DFT results

Task: estimate the harmonic transition-state theory on rev-vdW-DF2 result for the dissociation of adsorbed SiCl4 into adsorbed SiCl3 and Cl on N-covered, Si-terminated tetragonal MoSi2(112) (7.3 N nm⁻²) (lateral cell area: 1.24 nm²) (remark: this method missed its lab check on clean surfaces' barriers; the surface itself rearranges; the layer has a lower arrangement that the search missed; may include a further rebuilding of the surface).
Answer: log10 of the forward rate constant in s⁻¹ (200 °C) 4.7, log10 of the forward rate constant in s⁻¹ (300 °C) 6.0 and log10 of the forward rate constant in s⁻¹ (400 °C) 6.9

Task: estimate the r²SCAN ΔSCF on r²SCAN+rVV10 geometries result for a surface Mg atom (bonded to 5 O, and to N of the adsorbate; 0.1 Å above the adsorbate-free surface's top heavy atom) beside intact adsorbed SiMe3(NMe2) on clean MgO(100) surface (θ = 0.71 nm⁻²) (remark: its lab check passed, but had no case like this; its calibration, in a metal, may not carry over).
Answer: core-level Mg 2p3/2 binding energy (from the vacuum level of the adsorbate-free surface, calibrated to one measured line) 53.65 eV

Task: estimate the transition-state theory on rev-vdW-DF2//r²SCAN+rVV10 result for the reaction H2O(g) → OH* + H* (dissociative adsorption; OH goes to the In rest atom and H to the In adatom) at an adatom and the nearest rest atom (bare In and bare In) on bare InN(0001)-2×2 surface with In adatoms (lateral cell area of 1.30 nm²) (remark: r2SCAN+rVV10 missed its lab check on barriers; its electronic state is in doubt).
Answer: log10 of the rate of crossing the barrier in s⁻¹ (from the gas at 1 Torr, per free site, 400 °C) 2.6, log10 of the rate of crossing the barrier in s⁻¹ (from the gas at 1 Torr, per free site, 550 °C) 2.6 and log10 of the rate of crossing the barrier in s⁻¹ (from the gas at 1 Torr, per free site, 700 °C) 2.6

Task: estimate the transition-state theory on ωB97M-V//r²SCAN+rVV10 result for dicarbonyl(methylcyclopentadienyl)(nitrosyl)molybdenum adsorbed on a full inhibitor layer of acetic acid (bound by AcOH + NH2* → C2H3O2* + NH3; 4.3 per nm²), less one molecule per cell, on NH2/NH-terminated amorphous Si3N4 (4.3 NH2/nm², 4.3 NH/nm²) (1.16 nm² supercell, gas pressure 10 Pa) (remark: not checked against measurements; one patch of a glass that a learned potential made; the slab has a lower form; with estimated vibrations).
Answer: log10 of the equilibrium fractional coverage by the intact molecule, ignoring reactions (250 °C) -5.5

Q: What does r²SCAN+rVV10 give for (diisopropylamino)silane adsorbed on bare Cu(111) (0.88 nm² cell)?
A: The change in the cell's dipole moment on adsorption (positive if its positive end points outward) is 0.57 e Å, the change in work function on adsorption is -1.17 eV, the zero-point correction to the adsorption energy is -0.06 eV and the harmonic entropy of adsorption (250 °C, 1 bar) is -203 J/(mol K).

Task: estimate the LDA result for monoclinic (P21/c) ZrO2 with Sc on 3.12% of the cation sites and Cl on 1.56% of the anion sites (stress-free, one quasi-random Zr31ScO63Cl cell) (remark: not checked against measurements).
Answer: calculated band gap (counting any defect levels) 3.67 eV

Q: What does HSE give for wurtzite AlN with Hf on 8.33% of the cation sites and C on 8.33% of the anion sites (stress-free, one quasi-random Al44Hf4C4N44 cell, single domain) (remark: the same calculation in r2SCAN+rVV10 missed its lab check)?
A: The piezoelectric constant d33 is 8.3 pm/V, the piezoelectric constant d31 is -3.0 pm/V, the piezoelectric constant d15 is -2.0 pm/V and the piezoelectric constant d33,f of a clamped film (along c) is 6.31 pm/V.

Task: estimate the RPBE//r²SCAN+rVV10 result for the reaction MeSO3H → O3SMe* + H* (by O-H scission; MeSO3H = methanesulfonic acid) on bare Mo(110) (1.12 nm² cell) (remark: not checked against measurements).
Answer: reaction energy (from the separated reactants to the adsorbed products, with the surface annealed) -2.00 eV

Task: estimate the transition-state theory on r²SCAN+rVV10 result for the reaction Si2H6(g) → SiH3* + SiH3* (dissociative adsorption; SiH3 goes to the Si atom and SiH3 to the Ga atom) at the two atoms of one dimer (bare Si and bare Ga) on 2×1-reconstructed Si(001), otherwise H-terminated (lateral cell area of 2.36 nm²) (remark: this method missed its lab check on barriers).
Answer: log10 of the rate of crossing the barrier in s⁻¹ (from the gas at 1 Torr, per free site, 400 °C) 1.6, log10 of the rate of crossing the barrier in s⁻¹ (from the gas at 1 Torr, per free site, 600 °C) 1.8, log10 of the rate of crossing the barrier in s⁻¹ (from the gas at 1 Torr, per free site, 800 °C) 2.0, log10 of the rate of crossing the barrier in s⁻¹ (from the gas at 1 Torr, per free site, 1000 °C) 2.1, log10 of the rate constant of crossing the barrier in s⁻¹ (from the adsorbed state, 400 °C) 8.8 and log10 of the rate constant of crossing the barrier in s⁻¹ (from the adsorbed state, 600 °C) 9.6

Q: What does HSE06 on r²SCAN geometries give for an O atom (bonded to 4 In; 2.67 Å from the defect) at interstitial H (charge +1; as a hydroxyl; nearest metals In at 2.5 Å, In at 2.6 Å, In at 2.8 Å, In at 2.9 Å and In at 2.9 Å) in amorphous In-Ga mixed oxide with a molar In-to-Ga ratio of 3:1 (remark: such values missed their lab check; a learned potential made the glass)?
A: The quadrupole coupling C_Q of ¹⁷O is 3.66 MHz.

Q: What does LAK on r²SCAN geometries give for an O atom (bonded to 1 In and 2 Zn; 3.04 Å from the defect) at interstitial H (charge -1; as a hydroxyl; nearest metals Zn at 2.4 Å, In at 2.6 Å, In at 2.6 Å, In at 2.9 Å and Zn at 3.2 Å) in InGaZnO4 (amorphous, low density, 4.75 g/cm³) (remark: such values missed their lab check; a learned potential made the glass; it may ionize in a larger cell; metals trap two of the electrons, and in HSE06 such forms are almost never as stable as charge +1)?
A: The quadrupole coupling C_Q of ¹⁷O is 4.19 MHz.

Q: What does detailed balance with unit sticking on rev-vdW-DF2 give for H2* on Ru(10-11) (remark: this method missed its lab check on binding energies; some starts fell apart, so it may be short-lived)?
A: The log10 of the desorption rate constant in s⁻¹ (200 °C) is 9.0, the log10 of the desorption rate constant in s⁻¹ (300 °C) is 9.9 and the log10 of the desorption rate constant in s⁻¹ (400 °C) is 10.5.

Q: What does scalar-relativistic r²SCAN give for the P–Bi pair (neutral atoms, isolated) (best candidate found for the electronic ground state)?
A: The highest occupied orbital energy (0.7 Å apart) is -3.58 eV, the highest occupied orbital energy (0.8 Å apart) is -3.23 eV, the highest occupied orbital energy (0.9 Å apart) is -3.28 eV, the highest occupied orbital energy (1 Å apart) is -3.48 eV, the highest occupied orbital energy (1.1 Å apart) is -3.73 eV and the highest occupied orbital energy (1.2 Å apart) is -4.02 eV.

Q: What does rev-vdW-DF2 give for a substitutional O impurity at a lattice site 4.6 Å beneath the (110) surface of Ta (O displaced from the lattice site after relaxation)?
A: The height of O above the clean surface's top atoms is -4.63 Å, the displacement of O from the lattice site is 1.54 Å, the distance from O to the nearest Ta is 2.12 Å, the Bader charge of O is -1.30 e and the largest displacement of a host atom is 0.36 Å.

Task: estimate the PBE0-D3(BJ)/SMD//B3LYP-D4 with no outer waters result for the aqueous half-reaction [Au(OH)3(H2O)] + 2 H⁺ + 2 e⁻ ⇌ [Au(OH)(H2O)] + 2 H2O (remark: the same calculation in ωB97M-V/SMD missed its lab check; the method's mean absolute error on like measurements is 0.38 V).
Answer: standard reduction potential vs SHE 1.30 V

Q: What does TASK on r²SCAN geometries give for tellurium-doped 3C-SiC (F-43m) with [Te_Si] = 4.5×10²⁰ cm⁻³ (0.926% of that sublattice) (periodically repeated neutral dopants, lattice constants fixed at the undoped r2SCAN values, no SOC) (remark: not checked against measurements)?
A: The number of free electrons per dopant is 2.

Q: What does r²SCAN give for an In atom (bonded to 6 O at 2.03 to 2.26 Å) in In2O3 in the amorphous phase (pristine, quenched model 1) (remark: such values missed their lab check, which had only other elements; a learned potential made the glass; the sign means little, as η is near 1)?
A: The quadrupole coupling C_Q of ¹¹⁵In is 182 MHz and the field-gradient asymmetry η is 0.92.

Q: What does RPBE//r²SCAN+rVV10 give for the removal of one surface atom as NH3(g) on TiN(100) slab, initially bare, with H surface coverage of 5.6 atoms per square nanometre (A = 0.71 nm² per surface cell) (remark: not checked against measurements; a rebuilt layer, which a real surface needn't reach; an upper bound)?
A: The removal energy (at the easiest site found, with any ligands taken from the surface) is 0.19 eV.

Q: What does HSE06//r²SCAN+rVV10 give for the GaN(0001) surface with 3/4 ML NH2 and 1/4 ML NH3 atop Ga, after substitution of F for 2.9 NH2 per nm² (A = 1.05 nm² per surface cell) (remark: the polar slab has an unscreened field)?
A: The shift of the vacuum level from the unmodified surface (against the potential deep in the slab) is 0.50 eV.

Q: What does r²SCAN give for wurtzite ZnO with Ca on 4.17% of the cation sites (stress-free, one quasi-random Zn46Ca2O48 cell) (remark: not checked against measurements)?
A: The lattice constant a is 3.257 Å and the lattice constant c is 5.224 Å.

Q: What does RPBE//r²SCAN+rVV10 give for the reaction MoOCl4 → MoCl4* + O* on bare WC(0001), ending in W (slab cell with a surface area of 0.88 nm²) (remark: not checked against measurements)?
A: The reaction energy (from the separated reactants to the adsorbed products) is -4.40 eV.

Task: estimate the r²SCAN-D4/SMD//B3LYP-D4 result for the aqueous cleavage of the Ge-H bond of GeH(GeH3)2-H (a cluster model of germanium) by NH3 (3 further explicit waters, etchant at 1 mol/L, direct path with no adduct) (remark: this method missed its lab check).
Answer: Gibbs energy of the reactant complex relative to the separated reactants (25 °C) 27.9 kJ/mol, Gibbs energy of the intermediate relative to the separated reactants (with the bond broken and a new group on the center, 25 °C) 158.1 kJ/mol, Gibbs energy of the second transition state relative to the separated reactants (2 H transfers, 25 °C) 158.8 kJ/mol and Gibbs energy of the product complex relative to the separated reactants (25 °C) 48.2 kJ/mol

Task: estimate the GGA-PBEsol result for the S_Si substitutional defect at the Σ11 (113) symmetric [1-10]-tilt grain boundary in fluorite NiSi2 (Γ = 1/0.72 atoms/nm²) (remark: not checked against measurements).
Answer: Rice-Wang change in the work of separation per solute atom (negative if embrittling) (solute left where the cleavage finds it) -0.31 eV

Q: What does r²SCAN+rVV10 give for polar orthorhombic (Pca21) Hf0.5Zr0.5O2 with Ge on 6.25% of the cation sites and Ti on 6.25% of the cation sites (stress-free, one quasi-random Hf14Zr14Ge2Ti2O64 cell) (remark: not checked against measurements)?
A: The lattice constant a is 5.273 Å, the lattice constant b is 4.993 Å and the lattice constant c is 5.040 Å.

Q: What does HSE06 at r²SCAN's lattice give for the point defect O_i in rutile tin dioxide (space group P42/mnm) (charge 0, C2 symmetry, local vibrational mode: the only one, mainly a stretch of O-O) (remark: its lab check passed, but had no case like this)?
A: The harmonic wavenumber is 1017 cm-1.

Q: What does scalar-relativistic r²SCAN give for the Fe–I pair (neutral atoms, isolated) (different orbitals for different spins, lowest state found)?
A: The expectation value of S² (0.7 Å apart) is 0.75, the expectation value of S² (0.8 Å apart) is 0.76, the expectation value of S² (0.9 Å apart) is 0.76, the expectation value of S² (1 Å apart) is 0.75, the expectation value of S² (1.1 Å apart) is 0.76 and the expectation value of S² (1.2 Å apart) is 3.76.

Q: What does ωB97M-V without VV10//ωB97X-D3(BJ) give for gaseous SiBr2I2 (name: dibromodiiodosilane) (remark: not checked against measurements)?
A: The mean static electronic polarizability is 20.2 Å³.

Task: estimate the HSE06 on r²SCAN geometries result for Mg dissolved interstitially in a-Si:H with 10% H (q = 0 e, averaged over the simulation cells) (remark: not checked against measurements; a learned potential made the glass; a saddle is unconfirmed; may be too low, as a lower state was found).
Answer: barrier to migrate 10 Å from its lowest site 2.13 eV

Task: estimate the r²SCAN result for an O atom (bonded to 2 In and 1 Ga; 3.13 Å from the defect) at an O vacancy holding one H (charge +1; as H on metal; the missing O was bonded to 3 In; nearest metals In at 1.8 Å, In at 2.2 Å, In at 2.3 Å, In at 3.2 Å and In at 3.6 Å) in amorphous In-Ga-Zn oxide (In:Ga:Zn = 10:1:1) (remark: such values missed their lab check; a learned potential made the glass).
Answer: quadrupole coupling C_Q of ¹⁷O 6.31 MHz and field-gradient asymmetry η 0.23

Task: estimate the B2GP-PLYP-D3(BJ)//ωB97X-D3(BJ) result for gaseous Se(SH) (name: (sulfanyl)selenium) (remark: not checked against measurements; a ground state's spin is unsure).
Answer: adiabatic ionization energy 9.04 eV

Task: estimate the ωB97M-V//ωB97X-D3(BJ) result for the gas-phase dissociation IrH(CO)2⁻ → Ir(CO)2 + H⁻ (remark: not checked against measurements; includes a large, rough spin-orbit shift).
Answer: dissociation energy at 0 K 3.49 eV

Q: What does r²SCAN give for an O atom (bonded to 2 In and 2 Zn; 2.83 Å from the defect) at an O vacancy (charge 0; the missing O was bonded to 3 In and 1 Ga; nearest metals In at 2.0 Å, In at 2.1 Å, In at 2.3 Å, Ga at 2.6 Å and In at 3.5 Å) in amorphous In-Ga-Zn oxide (In:Ga:Zn = 5:1:3) (remark: not checked against measurements; a learned potential made the glass; it may ionize in a larger cell; with the core hole its sign may differ)?
A: The initial-state O 1s binding-energy shift (relative to its element's mean in the defect-free film) is 0.06 eV and the initial-state O 1s binding-energy shift (relative to the same atom without the defect) is 0.05 eV.